Simulation summary

Within optB88-vdW//rev-vdW-DF2, EtCp adsorbed on Ru(10-11) (remark: the same calculation in rev-vdW-DF2 missed its lab check) is found to have a ΔE_form (ref. CH4(g) and H2(g)) of 4.44 eV.
cyclo[CCCHCHCHCH] adsorbed on Rh(111) was studied in RPBE//rev-vdW-DF2 (remark: the same calculation in rev-vdW-DF2 missed its lab check), where its ΔE_form (ref. CH4(g) and H2(g)) equals 7.72 eV.
Within rev-vdW-DF2, PF on Ru/Si-terminated RuSi(110) (CsCl prototype) (remark: this method missed its lab check) is found to have a ΔE_f (vs. HF(g), PH3(g), H2(g)) of -1.17 eV.
interstitial O in amorphous In-Ga-Zn-O with an In:Ga:Zn atomic ratio of 2:3:1 (site hosting a peroxo group at defect charge 0, one O neighboring Ga at 1.97 Å and In at 2.33 and 2.58 Å, its partner In at 2.29 and 2.43 Å, Fermi level at the bottom of the conduction band, with respect to 1/2 O2) was studied in hybrid DFT (HSE06) (remark: a learned potential made the glass; not checked against measurements, and a related check on crystals missed; a single hole may be bound too weakly; one site in one model), where its defect formation energy E^f[X^q] for q = -1 equals 0.05 eV.
Within optB88-vdW//rev-vdW-DF2, CCCC on Al/Ir-terminated IrAl(110) (remark: the same calculation in rev-vdW-DF2 missed its lab check) is found to have a ΔE_form (ref. CH4(g) and H2(g)) of 7.80 eV.
Within RPBE//rev-vdW-DF2, CHCCHC on O-precovered Ir(111) (5.8 O/nm²) (surface cell area 1.03 nm²) (remark: the same calculation in rev-vdW-DF2 missed its lab check on clean surfaces) is found to have a ΔE_form (ref. CH4(g) and H2(g)) of 6.81 eV and a ΔE_ads relative to the clean surface (positive = weaker adsorption) of 1.12 eV.
dmap adsorbed on Si-terminated NiSi2(111) (dmap: 1-dimethylamino-2-propoxide) was studied in rev-vdW-DF2 (remark: this method missed its lab check), where its ΔE_f [CH4(g)/H2O(g)/NH3(g)/H2(g) reference] equals 2.63 eV.
Within HSE06 (relaxed in HSE06), N on O's site in amorphous InGaZnO4 (cooled at 3 K/ps) (at an O site originally bonded to Ga at 1.84 Å, Ga at 1.86 Å, In at 2.20 Å, Fermi level at the conduction band minimum, against ½N2 and ½O2) (remark: a learned potential made the glass; not checked against measurements, and a related check on crystals missed; one site in one model) is found to have a defect formation energy E^f[X^q] for q = 0 of 4.66 eV and a defect formation energy E^f[X^q] for q = -1 of 3.38 eV.